DFT results

Ca2Ni3O8 (C2/m) by Boltzmann equation in r2SCAN → proportion of κL due to wave-like phonon tunnelling at room temperature (Boltzmann equation, r2SCAN) 1.24 %, ratio of κL in the most conductive direction to that in the least conductive at room temperature (Boltzmann transport, r²SCAN) 1.60, lowest directional κL at room temperature (r2SCAN) 14.47 W/m-K, ⟨Γ/ω⟩ (phonon BTE, r2SCAN, 300 K) 0.66 %, orientation-averaged phonon thermal conductivity at room temperature from r²SCAN Boltzmann transport calculations 19.42 W/m-K
monoclinic Ir1 Sb2 (P2_1/c, No. 14) by Boltzmann equation in r2SCAN+rVV10 → proportion of κL due to wave-like phonon tunnelling at room temperature (Boltzmann equation, r2SCAN) 0.37 %, ratio of κL in the most conductive direction to that in the least conductive at room temperature (Boltzmann transport, r²SCAN) 1.29, lattice thermal conductivity along the least conductive direction at room temperature (BTE, r2SCAN) 16.70 W/m-K, ⟨Γ/ω⟩ (phonon BTE, r2SCAN, 300 K) 0.22 %, average κ_lat (r2SCAN+vdW, 300 K) 19.76 W/m-K
tetragonal palladium sulfide by Boltzmann equation in r2SCAN → proportion of κL due to wave-like phonon tunnelling at room temperature (Boltzmann equation, r2SCAN) 0.71 %, ratio of κL in the most conductive direction to that in the least conductive at room temperature (Boltzmann transport, r²SCAN) 1.30, lattice thermal conductivity along the least conductive direction at room temperature (BTE, r2SCAN) 18.15 W/m-K, ⟨Γ/ω⟩ (phonon BTE, r2SCAN, 300 K) 0.34 %, average lattice thermal conductivity at room temperature (r2SCAN) 21.8 W/m-K
Ba3Fe3TaSi2O14 (P321) by Boltzmann equation in r2SCAN → proportion of κL due to wave-like phonon tunnelling at room temperature (Boltzmann equation, r2SCAN) 19.65 %, ⟨Γ/ω⟩ (phonon BTE, r2SCAN, 300 K) 3.02 %
CuPt-ordered GaAlAs2 by Boltzmann equation in r2SCAN → proportion of κL due to wave-like phonon tunnelling at room temperature (Boltzmann equation, r2SCAN) 0.15 %, ratio of κL in the most conductive direction to that in the least conductive at room temperature (Boltzmann transport, r²SCAN) 1.18, lattice thermal conductivity along the least conductive direction at room temperature (BTE, r2SCAN) 39.22 W/m-K, ⟨Γ/ω⟩ (phonon BTE, r2SCAN, 300 K) 0.31 %, orientation-averaged phonon thermal conductivity at room temperature from r²SCAN Boltzmann transport calculations 43.91 W/m-K; vs lab value: Al0.5Ga0.5As (alloy, F-43m): thermal conductivity = 11 W/(m K) (alloy)
orthorhombic I1 S1 Sc1 (Pmmn, No. 59) by Boltzmann equation in r2SCAN+rVV10 → proportion of κL due to wave-like phonon tunnelling at room temperature (Boltzmann equation, r2SCAN) 2.61 %, ratio of κL in the most conductive direction to that in the least conductive at room temperature (Boltzmann transport, r²SCAN) 9.60, lattice thermal conductivity along the least conductive direction at room temperature (BTE, r2SCAN) 0.70 W/m-K, ⟨Γ/ω⟩ (phonon BTE, r2SCAN, 300 K) 1.89 %, orientation-averaged phonon thermal conductivity at room temperature from r²SCAN Boltzmann transport calculations 4.18 W/m-K
orthorhombic Al1 La3 Te6 (Cmc2_1, No. 36) by Boltzmann equation in r2SCAN+rVV10 → proportion of κL due to wave-like phonon tunnelling at room temperature (Boltzmann equation, r2SCAN) 7.62 %, ratio of κL in the most conductive direction to that in the least conductive at room temperature (Boltzmann transport, r²SCAN) 1.22, lattice thermal conductivity along the least conductive direction at room temperature (BTE, r2SCAN) 1.36 W/m-K, ⟨Γ/ω⟩ (phonon BTE, r2SCAN, 300 K) 1.23 %, orientation-averaged phonon thermal conductivity at room temperature from r²SCAN Boltzmann transport calculations 1.52 W/m-K
rhombohedral Ag3 As2 Cs1 K2 (R-3m, No. 166) by Boltzmann equation in r2SCAN+rVV10 → proportion of κL due to wave-like phonon tunnelling at room temperature (Boltzmann equation, r2SCAN) 6.66 %, ratio of κL in the most conductive direction to that in the least conductive at room temperature (Boltzmann transport, r²SCAN) 1.02, lattice thermal conductivity along the least conductive direction at room temperature (BTE, r2SCAN) 1.13 W/m-K, ⟨Γ/ω⟩ (phonon BTE, r2SCAN, 300 K) 2.58 %, orientation-averaged phonon thermal conductivity at room temperature from r²SCAN Boltzmann transport calculations 1.14 W/m-K
monoclinic bismuth selenite (P2_1/c, No. 14) by Boltzmann equation in r2SCAN → proportion of κL due to wave-like phonon tunnelling at room temperature (Boltzmann equation, r2SCAN) 36.32 %, mode-averaged phonon linewidth normalized by frequency at room temperature with the r2SCAN meta-GGA 3.8 %
Ag3CuIn4Te8 (P-4) by Boltzmann equation in r2SCAN+rVV10 → proportion of κL due to wave-like phonon tunnelling at room temperature (Boltzmann equation, r2SCAN) 7.42 %, ratio of κL in the most conductive direction to that in the least conductive at room temperature (Boltzmann transport, r²SCAN) 1.18, lattice thermal conductivity along the least conductive direction at room temperature (BTE, r2SCAN) 1.49 W/m-K, ⟨Γ/ω⟩ (phonon BTE, r2SCAN, 300 K) 3.65 %, orientation-averaged phonon thermal conductivity at room temperature from r²SCAN Boltzmann transport calculations 1.66 W/m-K
monoclinic Ba1 Co1 Mg1 N2 (C2/m, No. 12) by Boltzmann equation in r2SCAN → proportion of κL due to wave-like phonon tunnelling at room temperature (Boltzmann equation, r2SCAN) 2.96 %, mode-averaged phonon linewidth normalized by frequency at room temperature with the r2SCAN meta-GGA 2.4 %